DFT results

compound; system; theory; remark; shortest Si–O bond length [Å]; max. Si-O bond distance [Å]; Si–O(ads) bond length [Å]
amorphous SiO₂ surface at a coverage of 4.1 Si-CH₃ groups per nm²; "surface Si atom (bonded to 4 O, and to O of the adsorbate; 3.2 Å below the adsorbate-free surface's top heavy atom) beside intact adsorbed AlMe2(OiPr), coverage = 0.69/nm2"; r2SCAN+rVV10; one small patch, and a learned potential made the glass; 1.64; 1.87; 1.76